Computed values

compound; symmetry; system; functional; remark; result
P4N6O; Pnnm; (010) slab, film 6.9 angstroms in thickness; HSE06; -; "⟨dNN⟩ 1.548 Å; separation of the film's two opposite outermost atomic planes 5.406 Å; shortest interatomic distance d_min 1.512 Å"
MnPd6In; P4/mmm; neutral Pd-on-In antisite defect, 32-atom host supercell; HSE06; -; "DOS within ~0.4 eV of EF 0.513 states/eV per atom; spin polarization around the Fermi energy -34.45 %; total spin magnetic moment of the cell 21.96 Bohr magnetons; maximum atom-resolved spin moment 4.465 Bohr magnetons"
W2Pt3Pd; Pmm2; -; HSE06; doubtful: it includes the strain energy of another functional's geometry; formation energy from the elements -0.3 eV/atom
Ba2Au4AgSi3; P-4m2; -; r2SCAN+SOC; -; DOS within ~0.4 eV of EF 0.387 states/eV per atom
Ir2RhPt; P4/mmm; neutral Pt-on-Ir antisite, 32-atom cell, from the pure elements; MACE-MPA-0 (machine-learned potential); -; E_f -0.1 eV
IrPt3; Pm-3m; neutral H interstitial, 32-atom cell; r2SCAN; -; DOS within ~0.4 eV of EF 1.304 states/eV per atom
Ba2Co3O5; Immm; -; rigid-ion Morse (force field); doubtful: it relaxed to a cell whose proportions differ from the given one's by over 8%; "modulus of rigidity (Hill average) 46.13 GPa; E_Hill 119.0 GPa; max. Γ phonon freq. (computed cell) 574.1 cm^-1; VRH Poisson's ratio 0.289; polycrystalline P-wave velocity 5.030 km/s; transverse sound velocity vt of the polycrystalline aggregate 2.740 km/s"
BaPo; Fm-3m; -; r2SCAN+D4+SOC; -; hole effective mass (harmonic mean over directions) 0.242 m₀
CuAl2O4; I4_1/amd; Zn substituting for Cu, 1 out of 4; rev-vdW-DF2; -; "DOS within ~0.4 eV of EF 0.388 states/eV per atom; spin polarization around the Fermi energy -71.18 %; total spin magnetic moment of the cell 3 Bohr magnetons; maximum atom-resolved spin moment 0.630 Bohr magnetons"
SrLu2O4; Cmcm; In substituting for Sr, 1 out of 4; PBEsol; -; "total spin magnetic moment of the cell 0.944 Bohr magnetons; maximum atom-resolved spin moment 0.177 Bohr magnetons"
NpPd2Si2; I4/mmm; Sb substituting for Si, 1 in 10; mBEEF; not the ground state; "DOS within ~0.4 eV of EF 1.010 states/eV per atom; spin polarization around the Fermi energy 44.96 %; total spin magnetic moment of the cell 18.23 Bohr magnetons; maximum atom-resolved spin moment 3.754 Bohr magnetons"
LaZnSn; P6_3/mmc; Hf substituting for La (site 1 of 2), 1 out of 12; HSE06; -; substitution energy E_sub 2.7 eV
SnPt2S2Se4; C2/m; -; HSE06+D3; -; calculated electronic band gap 1.2 eV
Ba2Pd6BSb; C2/m; neutral vacant Pd site, 30-atom supercell, referenced to the pure elements; HSE06; doubtful: it includes the strain energy of another functional's geometry; E_f 1.2 eV
Cu4ICl3; P-43m; -; PBEsol; -; double refraction (ne − no) 0.000
Sc7InN8; P4/mmm; Y substituting for Sc (site 1 of 4), 7.14% Y; HSE06; -; "calculated largest spacing between adjacent energy levels near the Fermi level 1.064 eV; calculated highest occupied to lowest unoccupied eigenvalue gap 1.064 eV"
PtPd5; P-6m2; (11-20) slab, film 4.1 angstroms in thickness; r2SCAN; -; DOS within ~0.2 eV of EF 2.489 states/eV per atom
NbMo4SSe9; Cm; atomically thin sheet, N = 2 layers; mTASK; doubtful; WF 5.4 eV
V3Fe2; P4/mmm; -; LDA; -; "DOS within ~0.2 eV of EF 1.188 states/eV per atom; spin polarization around the Fermi energy 42.84 %; maximum atom-resolved spin moment 1.067 Bohr magnetons"
Mn2TiS4; C2/m; -; PBEsol; -; "polycrystalline P-wave velocity 6.036 km/s; transverse sound velocity vt of the polycrystalline aggregate 3.686 km/s; Debye temperature from elastic constants 489.6 K"
delafossite CuInO2; -; As substituting for O, 1 out of 14; r2SCAN; -; substitution energy E_sub 5.3 eV
Ge7Si3C4; Cm; neutral Ge interstitial, 42-atom supercell, referenced to the pure elements; r2SCAN; -; E_f 2.3 eV
La2SiBr2; C2/m; -; rev-vdW-DF2; -; "lattice parameter along the a axis 7.565 Å; b-axis lattice constant 4.380 Å; unit-cell parameter c 10.27 Å; density ρ 4.688 g/cc; ⟨dNN⟩ 3.062 Å; average distance between Si and its 6 nearest neighbours 3.047 Å"
Ti5Ru; P6_3/mmc; (10-10) slab, film 14.1 angstroms in thickness; r2SCAN-L; -; WF 3.8 eV